Computed values

Mg2CdZn3O6 (P3m1) was studied in MACE-MPA-0 (machine-learned potential), where its atomic volume equals 13.0 Å^3/atom.
Within SevenNet-0 (machine-learned potential), Zr₂HfBa₃O₉ (Cmmm) is found to have an atomic volume of 15.2 Å^3/atom.
AlCuAgPt (Pmmm) (uniaxial [010] strain of +1%) was studied in DFT (PBEsol), where its atomic volume equals 14.2 Å^3/atom.
Within PET-OMAD-S (machine-learned potential), BiNaS₂ (C2/m) is found to have an atomic volume of 23.5 Å^3/atom.